First-principles data

crystal & space group & system & method & net p-electron spin within the atom's projector augmented-wave sphere [electrons] \\
\hline
monoclinic zirconia & P2₁/c, no. 14 & hafnium–germanium complex (Hf(Zr)–Ge(Zr)), charge +1, spin 1/2, about C1 symmetry, nucleus: O with 1 Ge at 1.89 Å and 2 Zr at 2.14 to 2.28 Å, 2.63 Å from the atom with the most spin & HSE & 0.031 \\